Within r2SCAN+rVV10 + harmonic transition-state theory on rescaled r2SCAN geometries and vibrations, P_i diffusion in Ti (P6_3/mmc, hexagonal) (along the fastest axis, which lies in the (001) plane, P2 pressure of 1 bar, dilute-solution approximation, ignoring compound phases) (remark: not checked against measurements; reaching this path from the most stable site may cost more; beyond the dilute limit, so only a formal value) is found to have a log₁₀ of the permeability Φ (atoms m⁻¹ s⁻¹) at 100 °C of 38.3, a log₁₀ of the permeability Φ (atoms m⁻¹ s⁻¹) at 400 °C of 29.4 and a log₁₀ of the permeability Φ (atoms m⁻¹ s⁻¹) at 800 °C of 25.3.

Within RPBE + harmonic transition-state theory on rescaled r2SCAN geometries and vibrations, Cl_i diffusion in NbB2 (P6/mmm, hexagonal) (HCl/H2 atmosphere with 1 bar of each gas, along the fastest direction [001], extrapolated from the dilute regime assuming no compound forms) (remark: not checked against measurements; the real crystal is probably full of vacancies, unlike this ideal one; the small cell strains the interstitial, raising its energy; the small cell strains the saddle, raising its energy) is found to have a log₁₀ of the permeability Φ (atoms m⁻¹ s⁻¹) at 100 °C of -157.8, a log₁₀ of the permeability Φ (atoms m⁻¹ s⁻¹) at 400 °C of -79.8 and a log₁₀ of the permeability Φ (atoms m⁻¹ s⁻¹) at 800 °C of -43.7.

Within PBEsol + harmonic transition-state theory on rescaled r2SCAN geometries and vibrations, He_i diffusion in Pd2Si (P-62m, hexagonal) (maximum over directions in the (001) plane, p(He) = 1 bar, assuming infinite dilution and no compound formation) (remark: not checked against measurements) is found to have a log₁₀ of the permeability Φ (atoms m⁻¹ s⁻¹) at 100 °C of -40.0, a log₁₀ of the permeability Φ (atoms m⁻¹ s⁻¹) at 400 °C of -15.1 and a log₁₀ of the permeability Φ (atoms m⁻¹ s⁻¹) at 800 °C of -3.5.

F_i diffusion in NiSi2 (Fm-3m, cubic) (at 1 bar F2, assuming a dilute solution and no compound formation) was studied in r2SCAN + harmonic transition-state theory (remark: not checked against measurements; beyond the dilute limit, so only a formal value), where its log₁₀ of the permeability Φ (atoms m⁻¹ s⁻¹) at 100 °C equals 9.4.

Within r2SCAN+rVV10 + harmonic transition-state theory on rescaled r2SCAN geometries and vibrations, S_i diffusion in Ru (P6_3/mmc, hexagonal) (highest-D direction, (001) in-plane, exposed to H2S and H2 each at 1 bar, Henrian behavior and no compound precipitation assumed) (remark: not checked against measurements; the small cell strains the interstitial, raising its energy; the small cell strains the saddle, raising its energy) is found to have a log₁₀ of the permeability Φ (atoms m⁻¹ s⁻¹) at 100 °C of -48.1, a log₁₀ of the permeability Φ (atoms m⁻¹ s⁻¹) at 400 °C of -17.9 and a log₁₀ of the permeability Φ (atoms m⁻¹ s⁻¹) at 800 °C of -3.8.

Within PBEsol + harmonic transition-state theory on rescaled r2SCAN geometries and vibrations, O_i diffusion in TaN (P-62m, hexagonal) (O pushing N off its site, fastest direction lying in (001), partial pressures of H2O and H2 both 1 bar, treated as dilute with compound formation neglected) (remark: not checked against measurements; a lower path may have been missed) is found to have a log₁₀ of the permeability Φ (atoms m⁻¹ s⁻¹) at 100 °C of -47.0, a log₁₀ of the permeability Φ (atoms m⁻¹ s⁻¹) at 400 °C of -16.6 and a log₁₀ of the permeability Φ (atoms m⁻¹ s⁻¹) at 800 °C of -2.4.

Ar_i diffusion in ZrSi2 (Cmcm, orthorhombic) (Ar_Si configuration at rest, fastest-diffusing direction [100], Ar pressure 1 bar, dilute-solution approximation, compound formation suppressed) was studied in r2SCAN + harmonic transition-state theory (remark: not checked against measurements; the small cell strains the saddle, raising its energy; one saddle of the network is mostly a move of host atoms, with an assumed prefactor; reaching this path from the most stable site may cost more), where its log₁₀ of the permeability Φ (atoms m⁻¹ s⁻¹) at 100 °C equals -106.4, its log₁₀ of the permeability Φ (atoms m⁻¹ s⁻¹) at 400 °C equals -52.3 and its log₁₀ of the permeability Φ (atoms m⁻¹ s⁻¹) at 800 °C equals -27.2.

Br_i diffusion in RhSi (Pnma, orthorhombic) (kick-out configuration with Br in place of Si at the energy minimum, transport along the fastest axis [010], HBr/H2 atmosphere with 1 bar of each gas, hypothetical dilute solution with no compound forming) was studied in r2SCAN+rVV10 + harmonic transition-state theory on rescaled r2SCAN geometries and vibrations (remark: not checked against measurements; the lowest interstitial has a host atom off its site, which may take a high barrier to reach; the small cell strains the interstitial, raising its energy; the small cell strains the saddle, raising its energy; a lower path may have been missed), where its log₁₀ of the permeability Φ (atoms m⁻¹ s⁻¹) at 100 °C equals -94.6, its log₁₀ of the permeability Φ (atoms m⁻¹ s⁻¹) at 400 °C equals -44.8 and its log₁₀ of the permeability Φ (atoms m⁻¹ s⁻¹) at 800 °C equals -21.7.

Cl migration by the interstitial mechanism in VN (P-6m2) (at rest Cl takes a site of N and pushes that atom out, in the fastest direction, along [001], under 1 bar each of HCl and H2, as if the solution stayed dilute and no compound formed) was studied in RPBE + harmonic transition-state theory on rescaled r2SCAN geometries and vibrations (remark: not checked against measurements; the lowest interstitial has a host atom off its site, which may take a high barrier to reach; in the undisturbed crystal it would dissolve less, bind to vacancies much more strongly and perhaps move faster; the small cell strains the interstitial, raising its energy; the small cell strains the saddle, raising its energy; one saddle of the network is mostly a move of host atoms, with an assumed prefactor; a lower path may have been missed), where its log₁₀ of the permeability Φ (atoms m⁻¹ s⁻¹) at 100 °C equals -172.0, its log₁₀ of the permeability Φ (atoms m⁻¹ s⁻¹) at 400 °C equals -88.0 and its log₁₀ of the permeability Φ (atoms m⁻¹ s⁻¹) at 800 °C equals -48.8.

Within r2SCAN + harmonic transition-state theory, C_i diffusion in HfB2 (P6/mmm, hexagonal) (highest-D direction, (001) in-plane, exposed to CH4 and H2 each at 1 bar, Henrian behavior and no compound precipitation assumed) (remark: not checked against measurements) is found to have a log₁₀ of the permeability Φ (atoms m⁻¹ s⁻¹) at 100 °C of -74.7, a log₁₀ of the permeability Φ (atoms m⁻¹ s⁻¹) at 400 °C of -29.1 and a log₁₀ of the permeability Φ (atoms m⁻¹ s⁻¹) at 800 °C of -7.6.

S_i diffusion in Ni3Si (Pm-3m, cubic) (at 1 bar S2, assuming a dilute solution and no compound formation) was studied in PBEsol + harmonic transition-state theory on rescaled r2SCAN geometries and vibrations (remark: not checked against measurements; the small cell strains the interstitial, raising its energy; the small cell strains the saddle, raising its energy; one hop wasn't confirmed by a DFT saddle, so a barrier may be higher), where its log₁₀ of the permeability Φ (atoms m⁻¹ s⁻¹) at 100 °C equals -31.2, its log₁₀ of the permeability Φ (atoms m⁻¹ s⁻¹) at 400 °C equals -9.4 and its log₁₀ of the permeability Φ (atoms m⁻¹ s⁻¹) at 800 °C equals 0.6.

F migration by the interstitial mechanism in WSi2 (I4/mmm) (in the fastest direction, within the (001) plane, under 1 bar each of HF and H2, as if the solution stayed dilute and no compound formed) was studied in PBEsol + harmonic transition-state theory on rescaled r2SCAN geometries and vibrations (remark: not checked against measurements), where its log₁₀ of the permeability Φ (atoms m⁻¹ s⁻¹) at 100 °C equals -62.5, its log₁₀ of the permeability Φ (atoms m⁻¹ s⁻¹) at 400 °C equals -26.8 and its log₁₀ of the permeability Φ (atoms m⁻¹ s⁻¹) at 800 °C equals -10.1.